DFT results

formula	system	theory	remark	result
F on O's site in amorphous InGaZnO4 (cooled at 3 K/ps)	at an O site originally bonded to Zn at 1.97 Å, In at 2.10 Å, In at 2.27 Å, In at 2.45 Å	HISS	a learned potential made the glass; not checked against measurements; one site in one model; includes a lasting rearrangement of the glass	transition level (-/+) below E_c -0.23 eV
O-site N dopant in amorphous InGaZnO (In/Ga/Zn = 2/1/1)	at an O site originally bonded to Ga at 1.86 Å, Ga at 1.90 Å, In at 2.05 Å	DD-PBE0	a learned potential made the glass; not checked against measurements, and a related check on crystals missed; one site in one model	transition level (-/+) below E_c 1.06 eV; transition level (-/+) above E_v 2.26 eV
N on O's site in amorphous In-Zn oxide (In:Zn = 5:1)	at an O site originally bonded to In at 2.09 Å, In at 2.10 Å, In at 2.16 Å	HISS	a learned potential made the glass; not checked against measurements, and a related check on crystals missed; one site in one model; may include the glass's own relaxation	transition level (-/+) below E_c 0.53 eV; transition level (-/+) above E_v 2.28 eV
H_i in a-In-Ga-Zn-O (In:Ga:Zn = 1:4:1)	mean over sites	r²SCAN	a learned potential made the glass; not checked against measurements; the RPA puts such levels lower in energy; some of its traps are shallow in r2SCAN, and may ionise in a larger cell	transition level (-/+) below E_c -0.57 eV; depth of the ε(+1/-1) transition level below the CBM, after any downhill hop at each charge -0.58 eV
nitrogen substituting for oxygen in amorphous gallium zinc oxide with Ga:Zn = 1:5	at an O site originally bonded to Ga at 1.82 Å, Zn at 1.94 Å, Zn at 2.07 Å, Zn at 2.11 Å	HISS	a learned potential made the glass; not checked against measurements, and a related check on crystals missed; a single hole may be bound too weakly; one site in one model; includes a lasting rearrangement of the glass	donor level (0/+) below E_c 1.19 eV; acceptor level (-/0) below E_c 1.61 eV; donor level (0/+) above E_v 2.27 eV; acceptor level (-/0) above E_v 1.85 eV